Calculated properties

formula  system  functional  remark  result
H_i near Al2O3/In-terminated InP(001)  1.7 Å into the InP from interface 2, the lower cation-terminated (001) face of InP against Al2O3, bonded to 1 P at charge +1, bonded to 1 P at charge -1  HSE06  one site in one model; a metastable level; its depth differs with its charge; this method missed its lab check; includes rebonding  ε_vert(-1→0) − E_VBM(InP) 0.51 eV; reorganisation energy released in charge state 0 after vertical charge transition from -1 0.82 eV; ΔQ between the relaxed geometries of charge states 0 and -1 11.0 amu^½ Å
near-interface V_P at the HfO2/InP(001) interface, In-terminated  2.0 Å into the InP from interface 2, the lower cation-terminated (001) face of InP against HfO2, at a site bonded to 4 In  HSE06  one site in one model; one charge is only metastable; the defect moves or rebonds away from this site; includes a wider rearrangement of the stack; not converged with the cell's size; this method missed its lab check  ε_vert(-4→-3) − E_VBM(InP) 1.90 eV; reorganisation energy released in charge state -3 after vertical charge transition from -4 0.34 eV; ΔQ between the relaxed geometries of charge states -3 and -4 7.2 amu^½ Å